Crystal & Space group & Method & Formation energy [eV per atom] \\
\hline
YNi$_2$Zn$_3$ & P6/mmm, no. 191 & r2SCAN meta-GGA & -0.40 \\
CaGa$_2$Se$_2$S$_2$ & Cccm, no. 66 & r2SCANh & -1.26 \\
BaCuAu & P6$_3$/mmc, no. 194 & r2SCAN meta-GGA & -0.47 \\
KSnSbO3 & P213 & r2SCAN meta-GGA & -1.46 \\